Computed values

vacuum-separated HfO2 (001) slab containing 3 cation planes and constructed from the non-centrosymmetric orthorhombic structure (space group Pca2_1), bulk P ∥ c, clean slab by r2SCAN+rVV10 (remark: the same calculation in HSE06 missed its lab check; it may have no barrier to the lower form; only metastable; the k-mesh can miss a band edge) -> ionisation energy (from the bulk band edge, polarization's positive face) 6.35 eV, ionisation energy (from the bulk band edge, polarization's negative face) 8.98 eV
tin-doped P6₃mc GaN with 2.08% substitution on the gallium sublattice (9.2×10²⁰ dopant atoms/cm³), neutral dopants in a periodic supercell, undoped r2SCAN lattice parameters, without SOC by TASK on r2SCAN geometries (remark: not checked against measurements) -> number of free electrons per dopant 1
SiH3Cl adsorbed on Si/Ti-terminated Ti5Si3(0001) by detailed balance with unit sticking on optB88-vdW//rev-vdW-DF2 (remark: the same calculation in rev-vdW-DF2 missed its lab check on binding energies; the program warned about an electronic state) -> log10 of the desorption rate constant in s⁻¹ (200 °C) -9.8, log10 of the desorption rate constant in s⁻¹ (300 °C) -5.2, log10 of the desorption rate constant in s⁻¹ (400 °C) -2.0
ordered Ga0.125Al0.875N (Cm), In on the Al site, alloy with ordered site occupancy, 2a crystallographic site with 4 adjacent nitrogen atoms, 1.90 Å away on average by r2SCAN -> Bader charge of the In atom (defect charge 0) 1.57 e
aluminium, O hopping between interstitial positions, path: the lowest for long-range travel by RPBE (remark: the same calculation in PBEsol missed its lab check) -> migration volume (positive if pressure raises the barrier) 2.6 Å³, slope of the migration barrier with tensile biaxial strain in the (111) plane (minimum over orientations) -22 meV/%, slope of the migration barrier with tensile biaxial strain in the (111) plane (maximum over orientations) -4 meV/%, slope of the migration barrier with tensile strain under uniaxial stress along [100] (minimum over orientations) -18 meV/%, slope of the migration barrier with tensile strain under uniaxial stress along [100] (maximum over orientations) 26 meV/%
hcp Ru (20-21)[1-210] symmetrical tilt grain boundary containing H, solute coverage 1.39 atoms/nm² by RPBE (remark: the same calculation in r2SCAN missed its lab check) -> segregation energy from its most stable site in bulk Ru (negative if bound) (most stable site) -0.23 eV
amorphous InGaZnO4 with OH (rearranged, 0.9 HF adsorbed per nm²), 1.16 nm² surface cell by r2SCAN+rVV10 (remark: one patch of a glass that a learned potential made) -> shift of the vacuum level from the unmodified surface (against the potential deep in the slab) 0.11 eV
a-HfO2 between two W(110) contacts (6.2 extra O/nm²), mean line of the regular O atoms 3 to 5.5 Å from the metal in the amorphous HfO2 in a stack by LAK ΔSCF on r2SCAN geometries (remark: one small model of the interface; the stack has a lower, rebuilt form; the oxide's binding energies are probably too high) -> core-level O 1s binding energy (from the Fermi level, calibrated to one measured line) 531.17 eV
amorphous In-Ga-Zn oxide (In:Ga:Zn = 3:1:2), Zn atom (bonded to 4 O; 3.64 Å from the defect) at an O vacancy (charge +2; the missing O was bonded to 1 In, 1 Ga and 2 Zn; nearest metals Zn at 2.0 Å, Zn at 2.3 Å, In at 2.6 Å, Ga at 2.6 Å and In at 3.3 Å) by HSE06 on r2SCAN geometries (remark: such values missed their lab check; a learned potential made the glass) -> quadrupole coupling C_Q of ⁶⁷Zn -6.3 MHz
Si(100)-p(2×2) (clean, buckled dimers), Cl atom (bonded to Si of the surface; one of 2 alike) of reacted MoOCl4 (split into Cl2MoO (on Si) and 2 × Cl (on Si)), adsorbed at an areal density of 0.85/nm² by r2SCAN on r2SCAN+rVV10 geometries (remark: other products may be lower) -> Bader charge of Cl (ground state) -0.75 e, Bader charge of Cl (with the core hole, counting its charge) -0.03 e, adsorbate's gain of Bader electrons with the core hole (which overstates the charge transfer) 0.19, range of the initial-state Cl 2p3/2 shifts over the like atoms (highest less lowest) 0.17 eV
Ta5B6 (Cmmm), at the r2SCAN equilibrium geometry, lattice constants ordered a < c < b by LAK -> mean Fermi velocity 7.40 ×10⁵ m/s
isolated N⁰–W⁰ atom pair, lowest electronic state obtained, classical binary collision, repulsive part of the potential only, energy in the centre-of-mass frame by scalar-relativistic ωB97M-V (remark: not checked against measurements) -> momentum-transfer cross section (at 100 eV) 2.63 Å², momentum-transfer cross section (at 300 eV) 1.66 Å², momentum-transfer cross section (at 1000 eV) 0.856 Å², momentum-transfer cross section (at 3000 eV) 0.409 Å²
YCI (C2/m), r²SCAN meta-GGA geometry, axes labelled c, a, b from longest to shortest by r2SCAN with spin–orbit coupling + Boltzmann transport with a constant mean free path (remark: the same calculation in r2SCAN missed its lab check; without dispersion, so weakly bound layers or chains may lie too far apart; so anisotropic that a polycrystal's value can lie far from the mean; numerically unsure, as it hardly conducts in one direction) -> ordinary weak-field Hall coefficient at 295 K (negative if electron-like) (averaged over directions) 20.8 ×10⁻¹⁰ m³/C
the asymmetric 103° grain boundary (1 3 -3)/(2 0 -3) in C54 TiSi2, with a the shortest axis and c the longest by r2SCAN -> excess volume per area 0.11 Å, shortest Si-Si distance 2.26 Å, shortest Si-Ti distance 2.45 Å, shortest Ti-Ti distance 2.78 Å
OH-terminated amorphous SiO2 (4.1 OH nm⁻²), C atom (in a molecule with no bond to the surface; bonded to H, 2 C and Co; one of 5 alike) of intact adsorbed CoCp(CO)2, adsorbed at an areal density of 0.69/nm² by PBEsol ΔSCF on r2SCAN+rVV10 geometries (remark: not checked against measurements; one small patch, and a learned potential made the glass; the surface is metastable, as it has a lower form) -> core-level C 1s binding-energy shift (relative to C bonded to H, 2 C and Co in gaseous CoCp(CO)2) -0.58 eV
MoNi3 (Pmmn), r2SCAN structure, axes a < c < b by PBEsol -> mean Fermi velocity 3.04 ×10⁵ m/s